Computed values

When Cr on B's site in BN (space group F-43m) (charge 0, spin 3/2, about C2v symmetry, nucleus: B with 4 N at 1.49 to 1.58 Å, 2.64 Å from the atom with the most spin, mean of 2 alike) is calculated with DD-PBE0 on HSE06 geometries, the isotropic hyperfine parameter a for ¹¹B is 2.47 MHz, the b(¹¹B) (A∥ = a + 2b) is 1.23 MHz, the ¹¹B quadrupolar coupling constant CQ is 0.34 MHz and the ∫(ρ↑ − ρ↓) dV over the atom's Voronoi cell is 0.016 electrons.